Computed values

Calculations on cubic tantalum(IV) carbide (-1.5% biaxial strain in the (110) plane) with HSE06 (remark: without LO-TO splitting) yield a highest-frequency Γ mode without LO–TO splitting of 623 cm-1. With HSE06, we obtain for rhombohedral CsScSeTe (space group R3m) a calculated minimum direct band gap of 2.254 eV. Calculations on tetragonal CoFeP<sub>2</sub>Pd<sub>2</sub> (space group P-4m2) with optB88-vdW yield an average volume per atom of 12.9 A^3/atom. Calculations on tetragonal AlPt<sub>2</sub>Ta (space group P4/mmm) with PET-OMat-S (machine-learned potential) yield a lowest zone-centre optic mode frequency (negative when imaginary) of 77.73 cm-1.